Calculated properties

At the HSE06 level, an O vacancy with 2 neighboring O replaced by 2 N, near the a-Al2O3/a-In3GaZn2O8 interface (0.4 Å deep in a-In3GaZn2O8, measured from interface 1) (remark: one site in one model; the glass itself may hold the carrier; includes a wider rearrangement of the stack; this method missed its lab check) shows a trap energy ET − EV for the +1/0 transition, with respect to the a-In3GaZn2O8 valence band of 2.02 eV.